Computed values

At the G₀W₀@r²SCAN (with r²SCAN's spin-orbit coupling added) level, TaLaBa2O6 [C2/m, No. 12] shows a smallest direct bandgap in single-shot GW (G₀W₀) with spin–orbit effects of 5.67 eV and a smallest vertical gap minus band gap by single-shot GW including spin-orbit effects of 0.13 eV. At the G₀W₀@r²SCAN (with r²SCAN's spin-orbit coupling added) level, zincblende magnesium selenide shows a smallest direct bandgap in single-shot GW (G₀W₀) with spin–orbit effects of 4.44 eV and a smallest vertical gap minus band gap by single-shot GW including spin-orbit effects of 0.00 eV. At the G₀W₀@r²SCAN (with r²SCAN's spin-orbit coupling added) level, Al6Ge5 [R-3c] shows a smallest direct bandgap in single-shot GW (G₀W₀) with spin–orbit effects of 1.09 eV and a smallest vertical gap minus band gap by single-shot GW including spin-orbit effects of 0.28 eV. According to G₀W₀@r²SCAN (with r²SCAN's spin-orbit coupling added), LaP7 [P2_1/c, No. 14] has a smallest direct bandgap in single-shot GW (G₀W₀) with spin–orbit effects of 1.56 eV and a smallest vertical gap minus band gap by single-shot GW including spin-orbit effects of 0.12 eV. At the G₀W₀@r²SCAN (with r²SCAN's spin-orbit coupling added) level, CaFe2O4-type strontium indate shows a smallest direct bandgap in single-shot GW (G₀W₀) with spin–orbit effects of 3.98 eV and a smallest vertical gap minus band gap by single-shot GW including spin-orbit effects of 0.05 eV. According to G₀W₀@r²SCAN (with r²SCAN's spin-orbit coupling added), InAlP2 [P-4m2] has a smallest direct bandgap in single-shot GW (G₀W₀) with spin–orbit effects of 2.60 eV and a smallest vertical gap minus band gap by single-shot GW including spin-orbit effects of 0.20 eV. According to G₀W₀@r²SCAN (with r²SCAN's spin-orbit coupling added), ZnBa2S3 [Pnma, No. 62] has a smallest direct bandgap in single-shot GW (G₀W₀) with spin–orbit effects of 3.60 eV. According to G₀W₀@r²SCAN (with r²SCAN's spin-orbit coupling added), AlMg2AgTe4 [I-42m, No. 121] has a smallest direct bandgap in single-shot GW (G₀W₀) with spin–orbit effects of 2.99 eV and a smallest vertical gap minus band gap by single-shot GW including spin-orbit effects of 0.00 eV. At the G₀W₀@r²SCAN (with r²SCAN's spin-orbit coupling added) level, ScInB2O6 [R-3, No. 148] shows a smallest direct bandgap in single-shot GW (G₀W₀) with spin–orbit effects of 7.14 eV and a smallest vertical gap minus band gap by single-shot GW including spin-orbit effects of 0.32 eV. At the G₀W₀@r²SCAN (with r²SCAN's spin-orbit coupling added) level, SnMgAsP [Cc, No. 9] shows a smallest direct bandgap in single-shot GW (G₀W₀) with spin–orbit effects of 1.78 eV and a smallest vertical gap minus band gap by single-shot GW including spin-orbit effects of 0.00 eV. According to G₀W₀@r²SCAN (with r²SCAN's spin-orbit coupling added), γ′-GaSe [R-3m] has a smallest direct bandgap in single-shot GW (G₀W₀) with spin–orbit effects of 2.00 eV and a smallest vertical gap minus band gap by single-shot GW including spin-orbit effects of 0.00 eV. According to G₀W₀@r²SCAN, Sc4C3 [I-43d, No. 220] has a smallest direct bandgap in single-shot GW (G₀W₀) with spin–orbit effects of 0.99 eV and a smallest vertical gap minus band gap by single-shot GW including spin-orbit effects of 0.00 eV. According to G₀W₀@r²SCAN (with r²SCAN's spin-orbit coupling added), MgZn3S4 [P-43m] has a smallest direct bandgap in single-shot GW (G₀W₀) with spin–orbit effects of 4.00 eV and a smallest vertical gap minus band gap by single-shot GW including spin-orbit effects of 0.00 eV. At the G₀W₀@r²SCAN (with r²SCAN's spin-orbit coupling added) level, Zr2CaBaO6 [Imm2, No. 44] shows a smallest direct bandgap in single-shot GW (G₀W₀) with spin–orbit effects of 5.84 eV and a smallest vertical gap minus band gap by single-shot GW including spin-orbit effects of 0.09 eV. At the G₀W₀@r²SCAN (with r²SCAN's spin-orbit coupling added) level, SnZnAg2Te4 [I-4, No. 82] shows a smallest direct bandgap in single-shot GW (G₀W₀) with spin–orbit effects of 0.72 eV and a smallest vertical gap minus band gap by single-shot GW including spin-orbit effects of 0.00 eV. At the G₀W₀@r²SCAN (with r²SCAN's spin-orbit coupling added) level, In2TeSe [P-6m2, No. 187] shows a smallest direct bandgap in single-shot GW (G₀W₀) with spin–orbit effects of 0.80 eV and a smallest vertical gap minus band gap by single-shot GW including spin-orbit effects of 0.00 eV.